PBEsol predicts that the hafnium zirconium sulfide HfZr3S8 [R-3m, #166] has an enthalpy of formation of -1.4 eV per atom.
PBEsol gives the molybdenum nickel silicide MoNiSi4 [R-3m, #166] an enthalpy of formation of -0.2 eV per atom.
MACE-MPA-0 (machine-learned potential) gives SrLa3As3S [P-6m2, #187] an enthalpy of formation of -1.5 eV per atom.
MACE-MPA-0 (machine-learned potential) gives the hafnium tantalum niobium carbide Hf2Ta3NbC6 [Cm, #8] an enthalpy of formation of -0.8 eV per atom.